DFT results

Compound & Space group & Case & Functional & Remark & Result \\
\hline
Au adatom on porous free-standing graphene lacking one six-atom ring, with 6 in-plane N atoms taking the place of the rim atoms & - & - & r2SCAN+rVV10 & not checked against measurements; the atom falls into the opening, which then holds it; leaving the opening costs more & cross-layer diffusion barrier starting at the landing site 0.00 eV \\
zinc-blende gallium antimonide & - & Mg at an interstitial site & DD-RSH-CAM & - & nearest-neighbor Mg-Ga distance (charge state 0) 2.80 angstrom \\
La-doped wurtzite Al$_{0.83}$Sc$_{0.17}$N with La on 16.7% of cation sites & - & zero stress, one Al$_{32}$Sc$_8$La$_8$N$_{48}$ special quasirandom structure (SQS), single-domain & PBEsol & not checked against measurements & elastic stiffness constant C$_{11}$ 219 GPa; elastic stiffness constant C$_{12}$ 130 GPa; elastic stiffness constant C$_{13}$ 109 GPa; elastic stiffness constant C$_{33}$ 208 GPa; elastic stiffness constant C$_{44}$ 60 GPa \\
isolated neutral Nb–Te diatomic system & - & lowest electronic state found, unrestricted calculation & scalar-relativistic r2SCAN & - & N↑ − N↓ at 1.4 Å separation 3; N↑ − N↓ at 1.5 Å separation 3; N↑ − N↓ at 1.6 Å separation 3; N↑ − N↓ at 1.8 Å separation 3; N↑ − N↓ at 2 Å separation 3; N↑ − N↓ at 2.2 Å separation 3 \\
anatase TiO$_2$:Gd (2 Gd replacing Ti, 1 O vacancy, 8-formula-unit cell) & - & space group P1, fully optimized lattice, most stable atomic arrangement found, axes referred to ideal anatase with a ≤ b & LDA & the same calculation in PBEsol on the r2SCAN+rVV10 structure missed its lab check; the anatase cell is probably only metastable; the anatase cell is partly reconstructed & a-axis high-frequency permittivity ε$_∞$ 5.77; high-frequency dielectric constant along b 5.68; ε$_∞$ along c 5.72 \\
HN(CH$_3$)$_2$* dissociation to N(CH$_3$)$_2$* + H* on Si-terminated PtSi(011) (cell axes ordered b < a < c) & - & - & RPBE//rev-vdW-DF2 & - & reaction barrier measured from the adsorbed reactant 0.91 eV; transition-state energy relative to the gas-phase reactant 0.03 eV \\
gas-phase reaction Cu(allyl)2 → Cu(allyl) + allyl & - & - & CCSD(T)//PBE0-D3(BJ) & not checked against measurements; a large T1 diagnostic; the program warned about an electronic state & bond strength as the dissociation enthalpy at T = 298 K 156.3 kJ/mol \\
α-Al2O3 & R-3c & Mo on Al's site & r2SCAN & - & nearest-neighbor Mo-O distance (charge state 0) 2.04 angstrom; off-center displacement of Mo (charge state 0) 0.01 angstrom; nearest-neighbor Mo-O distance (charge state -1) 2.10 angstrom; off-center displacement of Mo (charge state -1) 0.08 angstrom; nearest-neighbor Mo-O distance (charge state -2) 2.12 angstrom; off-center displacement of Mo (charge state -2) 0.06 angstrom \\
InP (F-43m) with Si replacing 3.12% of the P atoms (6.1×10²⁰ cm⁻³) & - & non-SOC calculation, ordered array of charge-neutral dopants, undoped r2SCAN+rVV10 cell parameters & TASK on r2SCAN geometries & the same calculation in HSE06 missed its lab check & theoretical carrier-induced bandgap shift at matched hole density (undoped host, uniform neutralising background) 0.015 eV; increase in the optical gap ΔE$_g$,opt (undoped host, equal hole density in jellium) 0.343 eV; Drude effective mass of the pure host with as many valence-band holes on a homogeneous negative background 0.500 m₀; unscreened ħω_p (undoped host, same hole concentration in jellium) 1.30 eV \\
the aqueous conversion of [GeCl(OH)3] (tetrahedral, singlet) to [GeCl(OH)3(H2O)] (trigonal bipyramidal, singlet) & - & balanced by liquid water & r2SCAN-D4/SMD//B3LYP-D4 with no outer waters & not checked against measurements & Gibbs energy change under standard-state conditions at 25 °C 10.5 kJ/mol \\
freestanding polar orthorhombic (Pmn2_1) HfO$_2$ (010) slab with 4 cation layers & - & Miller indices referred to a 3.4 × 5.1 × 3.8 Å cell, clean surface & r2SCAN+rVV10 & the same calculation in HSE06 missed its lab check; the k-mesh can miss a band edge & mean bulk-based ionization potential (IP) of the top and bottom surfaces 8.41 eV \\
W substituting for Si at the (011) twin boundary in C54 TiSi2 & - & 0.88 solute atoms per nm², with a the shortest axis and c the longest & r2SCAN & not checked against measurements & E$_{seg}$ at the most stable site vs. the same site type in bulk TiSi$_2$ (negative if bound) -0.32 eV \\
amorphous phase of In-Ga-Zn-O with 3:1:2 cation stoichiometry & - & O atom (bonded to 2 In, 1 Ga and 1 Zn at 1.82 to 2.62 Å), quenched structure 6, no defects & HSE06 on r2SCAN geometries & such values missed their lab check; a learned potential made the glass & nuclear quadrupole coupling constant C_Q of ¹⁷O 4.43 MHz \\
an adlayer of C2H4 on Si-terminated IrSi(011) (axes b < a < c) & - & 1.57 nm² cell & r2SCAN+rVV10//rev-vdW-DF2 & not checked against measurements; lies above a mixture of thinner and denser layers in rev-vdW-DF2 & average adsorption energy per adsorbate at a coverage of 1.9 nm⁻² (negative if bound) -1.47 eV; average adsorption energy per adsorbate at a coverage of 2.5 nm⁻² (negative if bound) -1.49 eV; average adsorption energy per adsorbate at a coverage of 3.8 nm⁻² (negative if bound) -1.51 eV \\
β1-NiZn & P4/mmm & - & optB88-vdW//rev-vdW-DF2 & not checked against measurements & ΔG$_f$(200 °C), harmonic approximation -0.238 eV atom⁻¹; ΔG$_f$(300 °C), harmonic approximation -0.234 eV atom⁻¹; ΔG$_f$(400 °C), harmonic approximation -0.230 eV atom⁻¹ \\
oxygen vacancy near the a-HfO$_2$/a-InGaZnO$_4$ interface & - & distance to interface 2 = 3.3 Å, in a-HfO$_2$, Hf coordination number 4, E$_F$ − E$_{VBM}$(a-InGaZnO$_4$) = 0, μ from the O$_2$ molecule & r2SCAN & one site in one model; a lower structure may be missing; not checked against measurements & defect formation energy in charge state +2 -0.31 eV \\
free-standing ZrO$_2$ slab (parent phase: tetragonal P42/nmc, orientation: (001), cation layers: 6) & - & planes indexed using lattice constants 3.6, 3.6, 5.2 Å, after adsorption of 4 H$_2$O on each face of the 26 Å² cell & HSE06 on r2SCAN+rVV10 geometries & not checked against measurements; it may have no barrier to the lower form; some molecules are loosely bound and turn easily; sensitive to the arrangement of H; only metastable; the k-mesh can miss a band edge & average ionization potential of the two surfaces 8.18 eV; E$_{vac}$ − E$_{CBM}$ averaged over both faces 2.47 eV; theoretical electronic band gap (counting any surface states) 5.7 eV \\
reaction Ir(EtCp)(cod)* → Ir(cyclo[C(CHCH3)CHCHCHCH])(cod)* + H* on Ir(211) & - & cod: 1,5-cyclooctadiene & optB88-vdW//rev-vdW-DF2 & this method puts whole depositions too far uphill & reaction energy relative to isolated adsorbed species, without coadsorbate interactions -0.95 eV \\
gas-phase dissociative ionization e⁻ + Ru(allyl)I → Ru(allyl)⁺ + I + 2 e⁻ & - & - & B2GP-PLYP-D3(BJ)//ωB97X-D3(BJ) & not checked against measurements & 0 K thermochemical threshold energy 9.65 eV \\
molybdenum adatom on ruthenium (10$\bar{1}$0) & - & - & PBEsol & - & distance to the closest Ru atom at the energetically most favorable site 2.43 angstrom; vertical distance above the outermost atom of the clean surface, at the minimum-energy site 1.37 angstrom; QTAIM (Bader) charge at the minimum-energy site 0.49 e; magnitude of the adatom's Hirshfeld magnetic moment (spin only) at the lowest-energy site 0.00 μ_B \\
Co(CH$_2$CHCH$_2$)(CO) adsorbed on the (100) face of CoSi terminated by both cobalt and silicon and already bearing 12.8 silicon adatoms per square nanometer & - & surface cell area 1.17 nm² & rev-vdW-DF2 & - & net QTAIM charge on the adsorbate -0.99 e; ΔΦ$_{ads}$ 0.01 eV; wavenumber of the stiffest harmonic adsorbate mode 3103 cm⁻¹ \\
amorphous InGaZnO4 of low density (5.24 g/cm³) & - & O atom (bonded to 2 Ga and 1 Zn at 1.82 to 2.03 Å), defect-free, quenched sample 3 & LAK on r2SCAN geometries & such values missed their lab check; a learned potential made the glass & nuclear quadrupole coupling constant C_Q of ¹⁷O 3.75 MHz \\
Al5W & P6322 & averaged over orientations, single crystal with fully diffuse surfaces & RPBE + a Boltzmann size-effect model & not checked against measurements; its bulk resistivity comes from a calculation that missed its lab check & resistivity of a 5 nm wide square wire at 295 K 63.4 micro-ohm cm; resistivity of a 10 nm wide square wire at 295 K 38.1 micro-ohm cm; resistivity of a 20 nm wide square wire at 295 K 25.1 micro-ohm cm; resistivity of a 50 nm wide square wire at 295 K 17.3 micro-ohm cm \\
amorphous In-Ga oxide (In:Ga = 1:2) & - & Ga atom (bonded to 5 O; 3.94 Å from the defect) at an O vacancy holding one H (charge +1; as H on metal; the missing O was bonded to 2 In and 1 Ga; nearest metals Ga at 1.9 Å, In at 2.2 Å, In at 2.4 Å, Ga at 3.0 Å and Ga at 3.4 Å) & HSE06 on r2SCAN geometries & such values missed their lab check; a learned potential made the glass; the sign means little, as η is near 1 & ⁷¹Ga quadrupole coupling constant (C_Q) -18.5 MHz \\